First-principles data

strained cells' stresses (r²SCAN) run on Ga4 In2 O9 in C2/m, temperature: 900, bands: hse06, carriers: electrons, doping: 19 finished: longitudinal modulus, as AMSET was given it = 251 GPa
strained cells' stresses (r²SCAN) run on Be1 Hg1 Se2 in I-42d, temperature: 300, bands: hse06, carriers: electrons, doping: 19 finished: longitudinal modulus, as AMSET was given it = 103 GPa
strained cells' stresses (r²SCAN+rVV10) run on InGeSe3 in P-31m finished: longitudinal modulus, as AMSET was given it = 56 GPa
strained cells' stresses (r²SCAN+rVV10) run on ordered Cd0.5Zn0.5Te0.25Se0.75 in C2 finished: longitudinal modulus, as AMSET was given it = 84 GPa
strained cells' stresses (r²SCAN+rVV10) run on CdBeSe2 in I-42d, temperature: 600, bands: hse06, carriers: electrons, doping: 19 finished: longitudinal modulus, as AMSET was given it = 105 GPa
strained cells' stresses (r²SCAN) run on Al1 K1 Sb4 in Pnma finished: longitudinal modulus, as AMSET was given it = 46 GPa
strained cells' stresses (r²SCAN) run on Cu1 Ga2 Li1 Te4 in I-4 finished: longitudinal modulus, as AMSET was given it = 69 GPa
strained cells' stresses (r²SCAN) run on Al2 O7 Si2 in C2/c finished: longitudinal modulus, as AMSET was given it = 263 GPa
strained cells' stresses (r²SCAN) run on Ag2 Hg1 S2 Se2 Si1 in C2 finished: longitudinal modulus, as AMSET was given it = 68 GPa
strained cells' stresses (r²SCAN+rVV10) run on BiRhS in P213 finished: longitudinal modulus, as AMSET was given it = 218 GPa
strained cells' stresses (r²SCAN) run on Mg8ZnN6 in P63/mcm finished: longitudinal modulus, as AMSET was given it = 225 GPa
strained cells' stresses (r²SCAN) run on α-BiB3O6 finished: longitudinal modulus, as AMSET was given it = 94 GPa
strained cells' stresses (r²SCAN) run on O4 Rb2 W1 in C2/m finished: longitudinal modulus, as AMSET was given it = 43 GPa
strained cells' stresses (r²SCAN+rVV10) run on In2SiTe in I-42d finished: longitudinal modulus, as AMSET was given it = 78 GPa
strained cells' stresses (r²SCAN+rVV10) run on Ga2 Mg1 N4 Sn1 in Pc, temperature: 900, bands: hse06, carriers: electrons, doping: 19 finished: longitudinal modulus, as AMSET was given it = 280 GPa
strained cells' stresses (r²SCAN) run on As1 Ga1 S1 Zn1 in R3m finished: longitudinal modulus, as AMSET was given it = 128 GPa
strained cells' stresses (r²SCAN) run on ordered CdTe0.2S0.8 in I-4m2 finished: longitudinal modulus, as AMSET was given it = 77 GPa
strained cells' stresses (r²SCAN) run on ordered Mg0.25Cd0.5Zn0.25O in Imma finished: longitudinal modulus, as AMSET was given it = 247 GPa
strained cells' stresses (r²SCAN) run on ZnAl2O4 spinel in Fd-3m finished: longitudinal modulus, as AMSET was given it = 359 GPa
strained cells' stresses (r²SCAN) run on Cu2 Hg1 S3 Si1 Te1 in Cm finished: longitudinal modulus, as AMSET was given it = 104 GPa
strained cells' stresses (r²SCAN) run on Nb8 O14 Sr1 in Pbam finished: longitudinal modulus, as AMSET was given it = 334 GPa
strained cells' stresses (r²SCAN) run on La3GaO6 in Cmc21 finished: longitudinal modulus, as AMSET was given it = 187 GPa
strained cells' stresses (r²SCAN) run on Cd5 O1 S4 in I-4m2 finished: longitudinal modulus, as AMSET was given it = 89 GPa
strained cells' stresses (r²SCAN+rVV10) run on Ba3 O4 Zn1 in R-3c finished: longitudinal modulus, as AMSET was given it = 129 GPa